Simulation summary

r2SCAN run on CaMoSrTe4 in Pbam finished: energy of formation = -1.01 eV per atom
r2SCAN run on ordered Sn0.25Si0.75 in Cm finished: energy of formation = 0.06 eV per atom
r2SCAN+U run on RbCuCoO2 in Pbcn finished: energy of formation = -1.10 eV per atom
r2SCAN run on AuCa2Co4Cu5Ge4O24 in P2/m finished: energy of formation = -1.41 eV per atom
r2SCAN+rVV10 run on CuSb3 in C2/m, NM calculation finished: energy of formation = 0.03 eV per atom
r2SCAN+rVV10 run on Cu3O4Sn in Pnnm finished: energy of formation = -1.07 eV per atom
r2SCAN run on In2WN4 in P31 finished: energy of formation = -0.17 eV per atom
PBEsol run on CoPd3S in R-3c finished: energy of formation = -0.15 eV per atom
r2SCAN run on BBe2SiZr2 in P-62m finished: energy of formation = -0.68 eV per atom
r2SCAN+U run on FeMn2MoO6 in R3 finished: energy of formation = -1.93 eV per atom
r2SCAN run on BGa2Mo in P-3m1 finished: energy of formation = -0.21 eV per atom
r2SCAN+U run on HfLaMnO5 in Pnma finished: energy of formation = -3.21 eV per atom
r2SCAN run on CaIrLa2O6 in P2/c finished: energy of formation = -2.76 eV per atom
HSE06+D3 run on V3As2Se3 in P21/m finished: energy of formation = -0.88 eV per atom
r2SCAN run on MoO6Sc2 in Pbca finished: energy of formation = -3.10 eV per atom
r2SCAN run on AgCa2O8P2 in P-1 finished: energy of formation = -2.55 eV per atom
r2SCAN+rVV10 run on GeInO in P42/mcm finished: energy of formation = -1.02 eV per atom
r2SCAN run on Co3N5W in I4/mmm finished: energy of formation = 0.11 eV per atom
r2SCAN+U run on CaF2FeNaO2 in P4/nmm finished: energy of formation = -2.74 eV per atom
r2SCAN run on NNb3 in P21/m finished: energy of formation = -0.66 eV per atom
r2SCAN run on AlITe2 in I212121 finished: energy of formation = -0.36 eV per atom
r2SCAN run on AgNO4Rb2 in Pca21 finished: energy of formation = -0.93 eV per atom
r2SCAN run on As4Ga7GeNi12 in P-6m2 finished: energy of formation = -0.32 eV per atom
r2SCAN run on L21 FeNi2Sn finished: energy of formation = -0.06 eV per atom
r2SCAN run on C4HfNb5 in C2/m finished: energy of formation = -0.65 eV per atom
r2SCAN run on NiCuSi2 in Pmc21, no spin finished: energy of formation = -0.14 eV per atom
r2SCAN run on Ge2SiSr2 in P42/mcm finished: energy of formation = -0.58 eV per atom
r2SCAN+rVV10 run on CrCuPt3S5 in P-1 finished: energy of formation = -0.59 eV per atom
r2SCAN run on BaO6STe in P21 finished: energy of formation = -1.95 eV per atom
r2SCAN run on columbium (Nb) in Pm-3n, NM calculation finished: energy of formation = 0.10 eV per atom
r2SCAN+U+rVV10 run on CoMoF7 in Imma finished: energy of formation = -2.50 eV per atom
r2SCAN run on CuOSc in P-3 finished: energy of formation = -2.10 eV per atom